First-principles data

Task: estimate the optB86b-vdW result for a bilayer of SnSSe (Se-Sn-S from the bottom) on SnSSe (S-Sn-Se from the bottom) in AbC BcA stacking (sites labeled bottom to top, uppercase for anions and lowercase for cations) (remark: not checked against measurements).
Answer: energy of the valence band top measured from the vacuum level above -6.409 eV and EC − E_vac,top -5.825 eV

Task: estimate the HSE06 on r2SCAN+rVV10 geometries result for a bilayer of α-In2Se3-type In2Te3 (fourfold side down) in AbBcA BaAcB stacking (sites labeled bottom to top, uppercase for anions and lowercase for cations) (remark: not checked against measurements; a layer's own planes slip at some shifts, so it may keep its form only by symmetry).
Answer: valence band maximum at 0.29 of the way from Γ to M relative to the upper vacuum level -5.973 eV, layer 1 character of the valence-band maximum (bottom layer = 1) 0.00 %, layer 2 character of the valence-band maximum (bottom layer = 1) 100 %, EC(Γ) − E_vac,top -5.602 eV, share of the CBM partial charge density in layer 1 from the bottom 90 % and share of the CBM partial charge density in layer 2 from the bottom 10 %

Q: What does rev-vdW-DF2 give for a bilayer of GaSe-type GaInTe2 (Te-Ga-In-Te from the bottom) in AbbA CaaC stacking (sites labeled bottom to top, uppercase for anions and lowercase for cations) (remark: not checked against measurements)?
A: The energy of the valence band top measured from the vacuum level above is -5.243 eV and the EC − E_vac,top is -4.473 eV.

Q: What does HSE06 on r2SCAN+rVV10 geometries give for an antiparallel bilayer of GaSe-type AlSe on HfSe2 in AbC AccA stacking (sites lettered from the bottom, anions in capitals, strained to a common lattice) (remark: not checked against measurements)?
A: The absolute Γ-point VBM position (referenced to the vacuum above) is -6.051 eV, the layer 1 character of the valence-band maximum (bottom layer = 1) is 100 %, the layer 2 character of the valence-band maximum (bottom layer = 1) is 0.00 %, the CBM energy at the M point referenced to the top-surface vacuum level is -4.789 eV, the share of the CBM partial charge density in layer 1 from the bottom is 100 % and the share of the CBM partial charge density in layer 2 from the bottom is 0.00 %.

Task: estimate the LDA result for an α-In2Se3-type monolayer of AlInSe2Te (Se-Al-Te-In-Se from the bottom) (the polar form is the one with its fourfold metal below, in the reversed form with its fourfold metal above, on the polar form's lattice) (remark: not checked against measurements; the polar form is unstable).
Answer: energy of the valence band top measured from the vacuum level above -4.853 eV and EC − E_vac,top -4.336 eV

Task: estimate the optB86b-vdW result for a bilayer of ZrSSe (Se-Zr-S from the bottom) on PtSe2 in AbC BaC stacking (stacking sequence read from the bottom up, capital letters denote anions, lattice-matched by strain) (remark: not checked against measurements).
Answer: energy of the valence band top measured from the vacuum level above -5.711 eV and EC − E_vac,top -5.322 eV

Task: estimate the optB86b-vdW result for a bilayer of PtSSe (Se-Pt-S from the bottom) on H-MoTe2 in AbA BcA stacking (stacking sequence read from the bottom up, capital letters denote anions, lattice-matched by strain) (remark: not checked against measurements).
Answer: energy of the valence band top measured from the vacuum level above -6.051 eV and EC − E_vac,top -5.025 eV

Q: What does rev-vdW-DF2 give for the PtSSe-on-ZrS2 bilayer, AbC BcA stacked, with the PtSSe layer ordered Se-Pt-S upward (stacking sequence read from the bottom up, capital letters denote anions, lattice-matched by strain) (remark: not checked against measurements)?
A: The energy of the valence band top measured from the vacuum level above is -6.560 eV and the EC − E_vac,top is -6.127 eV.

Q: What does LDA give for a bilayer of GaSe-type Ga2SSe (S-Ga-Ga-Se from the bottom) on PtSe2 in AbC BccB stacking (stacking sequence read from the bottom up, capital letters denote anions, lattice-matched by strain) (remark: not checked against measurements)?
A: The energy of the valence band top measured from the vacuum level above is -5.413 eV and the EC − E_vac,top is -4.198 eV.

Q: What does rev-vdW-DF2 give for bilayer In2S3 in the α-In2Se3 structure with oppositely polarized layers (octahedral sides inward, AbBcA BaCcB stacking) (biaxial strain of +4%, stacking sequence read from the bottom up, capital letters denote anions) (remark: not checked against measurements)?
A: The energy of the valence band top measured from the vacuum level above is -5.572 eV and the EC − E_vac,top is -5.164 eV.

Q: What does HSE06 on r2SCAN+rVV10 geometries give for monolayer MgCl2 on monolayer PtS2 in antiparallel AbC AcB stacking (stacking sequence read from the bottom up, capital letters denote anions, lattice-matched by strain) (remark: not checked against measurements)?
A: The vacuum-aligned VBM (upper-side vacuum as zero, at 0.40 of the Γ-to-K path) is -6.866 eV, the layer 1 character of the valence-band maximum (bottom layer = 1) is 98 %, the layer 2 character of the valence-band maximum (bottom layer = 1) is 2 %, the E_CBM − E_vac(top) at 0.46 of the way from Γ to M is -4.252 eV, the share of the CBM partial charge density in layer 1 from the bottom is 99 % and the share of the CBM partial charge density in layer 2 from the bottom is 1 %.

Task: estimate the r2SCAN+rVV10 result for a 5-layer stack of InSe in AbbA BccB CaaC AbbA CaaC stacking (sites labeled bottom to top, uppercase for anions and lowercase for cations) (remark: not checked against measurements).
Answer: vacuum-aligned VBM (upper-side vacuum as zero, at 0.07 of the Γ-to-K path) -5.674 eV, layer 1 character of the valence-band maximum (bottom layer = 1) 10 %, layer 2 character of the valence-band maximum (bottom layer = 1) 25 %, layer 3 character of the valence-band maximum (bottom layer = 1) 31 %, layer 4 character of the valence-band maximum (bottom layer = 1) 24 % and layer 5 character of the valence-band maximum (bottom layer = 1) 10 %

Task: estimate the rev-vdW-DF2 with spin-orbit coupling result for a bilayer of HfSSe (S-Hf-Se from the bottom) on ZrS2 in AbC AcB stacking (stacking sequence read from the bottom up, capital letters denote anions, lattice-matched by strain) (remark: not checked against measurements).
Answer: absolute Γ-point VBM position (referenced to the vacuum above) -5.750 eV, layer 1 character of the valence-band maximum (bottom layer = 1) 0.00 %, layer 2 character of the valence-band maximum (bottom layer = 1) 100 %, CBM energy at the M point referenced to the top-surface vacuum level -5.426 eV, share of the CBM partial charge density in layer 1 from the bottom 99 % and share of the CBM partial charge density in layer 2 from the bottom 1 %

Q: What does rev-vdW-DF2 give for monolayer H-MoTe2 on a monolayer of polar CuGaP2Se6 (√3×√3 on 1×1 cells, rotated by 30°, the polar layer strained to fit, the polar layer's dipole towards H-MoTe2, which lies on its side with the Cu) (remark: not checked against measurements; the polarity is only the starting one, as the polar layer doesn't keep both)?
A: The energy of the valence band top measured from the vacuum level above is -5.045 eV and the EC − E_vac,top is -4.406 eV.

Q: What does r2SCAN+rVV10 give for an AbbA BaaB Ga2SeTe homobilayer of GaSe-type layers, sequence Te-Ga-Ga-Se / Se-Ga-Ga-Te from the bottom up (sites labeled bottom to top, uppercase for anions and lowercase for cations) (remark: not checked against measurements)?
A: The vacuum-aligned VBM (upper-side vacuum as zero, at 0.07 of the Γ-to-K path) is -5.232 eV, the layer 1 character of the valence-band maximum (bottom layer = 1) is 50 %, the layer 2 character of the valence-band maximum (bottom layer = 1) is 50 %, the EC(Γ) − E_vac,top is -3.730 eV, the share of the CBM partial charge density in layer 1 from the bottom is 50 % and the share of the CBM partial charge density in layer 2 from the bottom is 50 %.

Q: What does rev-vdW-DF2 with spin-orbit coupling give for an antiparallel bilayer of GaSe-type InS on SnSe2 in AbC BaaB stacking (stacking sequence read from the bottom up, capital letters denote anions, lattice-matched by strain) (remark: not checked against measurements)?
A: The absolute Γ-point VBM position (referenced to the vacuum above) is -6.195 eV, the layer 1 character of the valence-band maximum (bottom layer = 1) is 100 %, the layer 2 character of the valence-band maximum (bottom layer = 1) is 0.00 %, the CBM energy at the M point referenced to the top-surface vacuum level is -5.549 eV, the share of the CBM partial charge density in layer 1 from the bottom is 98 % and the share of the CBM partial charge density in layer 2 from the bottom is 2 %.

Q: What does optB86b-vdW give for a parallel bilayer of GaSe-type AlS on GaS in AbbA BccB stacking (stacking sequence read from the bottom up, capital letters denote anions, lattice-matched by strain) (remark: not checked against measurements)?
A: The energy of the valence band top measured from the vacuum level above is -6.144 eV and the EC − E_vac,top is -4.294 eV.

Task: estimate the rev-vdW-DF2 result for polar α-In2Se3-type monolayer In2Te3 covered with a monolayer of SnSe2 (SnSe2 (2×2) rotated 30° on the six-coordinate face of the polar monolayer (√3×√3), the latter strained to match and polarized away from the interface) (remark: not checked against measurements).
Answer: energy of the valence band top measured from the vacuum level above -5.907 eV and EC − E_vac,top -5.497 eV

Task: estimate the optB86b-vdW result for an antiparallel bilayer of H-WTe2 on SnS2 in AbC BaB stacking (stacking sequence read from the bottom up, capital letters denote anions, lattice-matched by strain) (remark: not checked against measurements; rough, as the gap is nearly or fully closed).
Answer: energy of the valence band top measured from the vacuum level above -4.929 eV and EC − E_vac,top -4.948 eV

Q: What does rev-vdW-DF2 with spin-orbit coupling give for 4L GaS (AbbA/BccB/CbbC/BaaB) (sites labeled bottom to top, uppercase for anions and lowercase for cations) (remark: not checked against measurements)?
A: The vacuum-aligned VBM (upper-side vacuum as zero, at 0.07 of the Γ-to-K path) is -5.929 eV, the layer 1 character of the valence-band maximum (bottom layer = 1) is 13 %, the layer 2 character of the valence-band maximum (bottom layer = 1) is 35 %, the layer 3 character of the valence-band maximum (bottom layer = 1) is 37 %, the layer 4 character of the valence-band maximum (bottom layer = 1) is 15 % and the EC(Γ) − E_vac,top is -4.189 eV.

Task: estimate the r2SCAN+rVV10 result for the ZrSSe-on-SnS2 bilayer, AbC BcA stacked, with the ZrSSe layer ordered Se-Zr-S upward (stacking sequence read from the bottom up, capital letters denote anions, lattice-matched by strain) (remark: not checked against measurements).
Answer: absolute Γ-point VBM position (referenced to the vacuum above) -6.114 eV, layer 1 character of the valence-band maximum (bottom layer = 1) 0.00 %, layer 2 character of the valence-band maximum (bottom layer = 1) 100 %, CBM energy at the M point referenced to the top-surface vacuum level -5.264 eV, share of the CBM partial charge density in layer 1 from the bottom 35 % and share of the CBM partial charge density in layer 2 from the bottom 65 %

Q: What does HSE06 on r2SCAN+rVV10 geometries give for bilayer MoSSe with the Se–Se interface (S–Mo–Se/Se–Mo–S) and AbA BcB stacking (biaxial strain of +2%, stacking sequence read from the bottom up, capital letters denote anions) (remark: not checked against measurements)?
A: The absolute Γ-point VBM position (referenced to the vacuum above) is -6.179 eV, the layer 1 character of the valence-band maximum (bottom layer = 1) is 44 %, the layer 2 character of the valence-band maximum (bottom layer = 1) is 56 %, the CBM at K vs. vacuum (top surface) is -4.788 eV, the share of the CBM partial charge density in layer 1 from the bottom is 100 % and the share of the CBM partial charge density in layer 2 from the bottom is 0.00 %.

Q: What does r2SCAN+rVV10 give for α-In2Se3-type monolayer AlInTe3 (Te-Al-Te-In-Te, bottom to top) (relaxed from polar initial positions, fourfold metal on the lower side, sixfold on the upper) (remark: not checked against measurements; another form is lower than the polar one)?
A: The valence band maximum at 0.23 of the way from Γ to M relative to the upper vacuum level is -5.657 eV and the CBM energy at the M point referenced to the top-surface vacuum level is -4.771 eV.

Task: estimate the optB86b-vdW result for a bilayer of WSSe (S-W-Se from the bottom) on WSSe (Se-W-S from the bottom) in AbA BcB stacking (under a vertical pressure of 2 GPa, sites lettered from the bottom, anions in capitals) (remark: not checked against measurements).
Answer: energy of the valence band top measured from the vacuum level above -4.602 eV and EC − E_vac,top -3.640 eV